Simulation summary

Q: What does rev-vdW-DF2 give for the step in which adsorbed NiCl2 and adsorbed SiCl3 react to give adsorbed NiCl and adsorbed SiCl4 on Ni/Si-terminated NiSi(111) (remark: further bonds break past the saddle)?
A: The length of the breaking Ni-Cl bond in the transition state is 2.42 angstrom, the d_TS(Cl-Si), forming bond is 2.51 angstrom, the ν‡ (magnitude of the imaginary frequency, fixed slab) is 149 1/cm, the transition-state net Bader charge of the adsorbate is -1.59 e and the zero-point energy contribution to the forward activation barrier is -0.02 eV.

Q: What does rev-vdW-DF2 give for the surface reaction Ni(TMEDA)Cl2(ads) + AlCl2(ads) → Ni(TMEDA)Cl(ads) + AlCl3(ads) on NiAl(110) with Al/Ni termination (tmeda: tetramethylethylenediamine) (remark: the saddle is only one stage's, and another may be higher; DFT didn't follow the whole path)?
A: The length of the breaking Ni-Cl bond in the transition state is 2.27 angstrom, the d_TS(Cl-Al), forming bond is 2.58 angstrom, the ν‡ (magnitude of the imaginary frequency, fixed slab) is 43 1/cm, the transition-state net Bader charge of the adsorbate is -0.15 e and the zero-point energy contribution to the forward activation barrier is 0.01 eV.

Task: estimate the rev-vdW-DF2 result for the reaction Ni(tmeda)Cl2* + Si* → Ni(tmeda)Cl* + SiCl* on Ni-terminated δ-Ni2Si(100) (axes b < a < c) (tmeda: tetramethylethylenediamine) (remark: the surface itself rearranges).
Answer: length of the breaking Ni-Cl bond in the transition state 2.81 angstrom, d_TS(Cl-Si), forming bond 2.34 angstrom, ν‡ (magnitude of the imaginary frequency, fixed slab) 37 1/cm, transition-state net Bader charge of the adsorbate 0.03 e and zero-point energy contribution to the forward activation barrier -0.05 eV